Formula & Method & Result \\
\hline
P6_3/mmc NiAs(10-11) on I4_1/a BaWO4(001) & r2SCAN+rVV10 & shortest film–substrate distance 1.95 Å; interface dipole (ID) 0.979 eV \\
Ibam Ba2ZnAs2(110) on Fd-3m Si(111) & r2SCAN+rVV10 & shortest film–substrate distance 2.43 Å \\
P4/mmm FePt(001) on F-43m CdS(100) & r2SCAN+rVV10 & shortest film–substrate distance 2.31 Å; interface dipole (ID) -1.67 eV \\
Fd-3m TiW(100) [bcc (100)] on P2_12_12 As2SO6(001) & r2SCAN+rVV10 & shortest film–substrate distance 1.80 Å; interface dipole (ID) -2.50 eV \\
Pmmn Cu3Sn(021) on P63mc CdSe(10-10) & r2SCAN+rVV10 & shortest film–substrate distance 2.46 Å; interface dipole (ID) -0.344 eV \\
Pnma NiSi(011) on P21/c Ba3P14(10-1), fit 3 & r2SCAN+rVV10 & shortest film–substrate distance 2.19 Å; interface dipole (ID) 1.13 eV \\
F-43m CdS(100) on F-43m GaAs(100), fit 2 & r2SCAN+rVV10 & shortest film–substrate distance 2.40 Å; interface dipole (ID) 0.781 eV \\
Pa-3 SrN2O6(100) on F-43m AlP(100) & r2SCAN+rVV10 & shortest film–substrate distance 1.89 Å; interface dipole (ID) -1.81 eV \\